Computed values

Calculations on a neutral vacant Pd site in PdPtSi in I4̄m2, No. 119 (24-atom cell) with PBEsol yield a density of states within about 0.4 eV of the Fermi level of 0.393 states/eV per atom. With PBE, we obtain for Ti₂NiFeO₆ in R3, No. 146 (remark: doubtful) a density of states within about 0.4 eV of the Fermi level of 0.767 states/eV per atom and a spin polarisation near the Fermi level of -32.98 %.